First-principles data

1. near-interfacial V_O defect with one H atom added, a-Al₂O₃ on a-SiO₂, distance from interface 1 into the amorphous Al₂O₃: 0.6 Å: r2SCAN meta-GGA (remark: one site in one model; includes a wider rearrangement of the stack; not checked against measurements) E_b(H) referenced to H interstitial 3.6 Å inside a-SiO₂, bound > 0, E_F = midgap of a-Al₂O₃ 2.37 eV, hydrogen binding energy with respect to interstitial H 3.6 Å into amorphous SiO₂ (positive = bound), Fermi level at the conduction-band minimum of amorphous Al₂O₃ 0.80 eV